| crystal | symmetry | method | remark | transverse acoustic velocity v<sub>T</sub> in polycrystalline form [km s⁻¹] | θ<sub>D</sub> from elastic constants [K] |
|---|---|---|---|---|---|
| La2AlGa | Cmcm | HSE12s | - | 2.518 | 279.7 |
| orthorhombic Zr<sub>8</sub>AlIn<sub>3</sub> | Imm2 | r²SCAN | - | 2.724 | 323.2 |
| orthorhombic NiPt<sub>2</sub>AgCu<sub>4</sub> | Pmm2 | r²SCAN | - | 2.041 | 290.1 |
| tetragonal Mn<sub>2</sub>Ni<sub>12</sub>AlCd | I4/mmm | MACE-MPA-0 (machine-learned potential) | - | 3.107 | 453.7 |
| monoclinic Al<sub>2</sub>In<sub>4</sub>N<sub>4</sub>SbP | Cm | MACE-MPA-0 (machine-learned potential) | - | 2.379 | 304.0 |
| monoclinic FeCo<sub>4</sub>Ir<sub>7</sub> | P2/m | PET-OMat-S (machine-learned potential) | - | 2.930 | 409.4 |
| ZrNi6Pt2 | Immm | SevenNet-0 (machine-learned potential) | - | 2.066 | 295.6 |
| ZnCdHg4S2Se4 | Cm | N12 | - | 1.564 | 175.0 |
| triclinic BiSb<sub>3</sub>Ge<sub>2</sub>O<sub>10</sub> | P1 | MACE-MPA-0+D3(BJ) (machine-learned potential) | - | 2.123 | 286.5 |
| Li2TlAsSe2S2 | Fmm2 | SevenNet-0 (machine-learned potential) | doubtful: it relaxed to a cell whose proportions differ from the given one's by over 8% | 1.211 | 139.8 |
| Ni3AgCu2Al8 | Pm | EAM (force field) | doubtful: it relaxed to a cell whose proportions differ from the given one's by over 8% | 2.652 | 360.3 |
| orthorhombic Zr<sub>4</sub>V<sub>8</sub>W<sub>4</sub>C<sub>5</sub>N<sub>3</sub> | Fmm2 | MACE-MPA-0 (machine-learned potential) | - | 3.292 | 472.4 |
| Fe5CoPtNi5 | Cm | MACE-MPA-0 (machine-learned potential) | - | 2.903 | 423.8 |
| Sc2ZrCo3 | P4/mmm | GGA-PBEsol | - | 3.011 | 406.6 |
| triclinic Ag<sub>4</sub>Ga<sub>4</sub>Se<sub>7</sub>S | P1 | SevenNet-0 (machine-learned potential) | - | 1.604 | 183.1 |
| LiAgScAlSe4 | I-4 | GGA-PBEsol | - | 1.569 | 181.3 |
| NbV5C4 | P4/m | PET-MAD-S 1.6 (machine-learned potential) | - | 3.836 | 599.8 |
| hexagonal Ru<sub>7</sub>Co | P-6m2 | r²SCAN | - | 3.896 | 545.0 |
| monoclinic Rb<sub>3</sub>NbSeSTe<sub>2</sub> | Cm | PET-OMat-S (machine-learned potential) | - | 1.231 | 118.5 |
| rhombohedral Zr<sub>3</sub>TeSe<sub>2</sub> | R32 | optPBE-vdW | - | 2.992 | 353.2 |
| Y2Lu2S3O4 | Amm2 | MACE-MPA-0 (machine-learned potential) | - | 2.427 | 316.5 |
| monoclinic Rh<sub>2</sub>CoRu<sub>5</sub>Ni<sub>4</sub> | Cm | SevenNet-0 (machine-learned potential) | - | 2.106 | 303.4 |
| monoclinic Ba<sub>3</sub>ZnNi<sub>2</sub>O<sub>6</sub> | C2 | PET-OMat-S+D3(BJ) (machine-learned potential) | - | 2.107 | 274.9 |
| hexagonal TiNi<sub>6</sub>Ge<sub>6</sub> | P6/mmm | GGA-PBEsol | - | 3.055 | 434.4 |